Computed values

Crystal & Space group & System & Theory & Remark & Smallest-magnitude principal value of the ¹³C hyperfine tensor [MHz] & A(¹³C) principal value (second largest in magnitude) [MHz] & Largest-magnitude principal component of the carbon-13 HFC tensor [MHz] & Core spin-polarisation contribution to the ¹³C Fermi contact term [MHz] \\
\hline
C & Fd-3m & Be on C's site next to interstitial H, charge 0, spin 1/2, about Cs symmetry, nucleus: C with 4 C at 1.50 to 1.56 Å, 1.5 Å from the atom with the most spin & HSE06 & probably depends on the cell's size & -3.05 & -10.5 & -11.4 & -1.27 \\